| Crystal | System | Method | Remark | Phonon thermal conductivity normal to the c-axis at 300 K [W/(m K)] | Lattice thermal conductivity along the c axis at 300 K [W/(m K)] |
|---|---|---|---|---|---|
| indium nitride | Fe(i) center, charge state +2, 4 unpaired electrons, free-carrier scattering neglected, defect concentration 1 × 10²⁰ cm⁻³ | PBEsol (partly with r²SCAN force constants) + T-matrix and Boltzmann transport | the same calculation in r2SCAN missed its lab check on dopants that give free carriers; the defect's scattering is probably a little low; leaves out scattering by the defect's spin or reorientation; the host's gap nearly or wholly closes in this functional | 50.5 | 51.5 |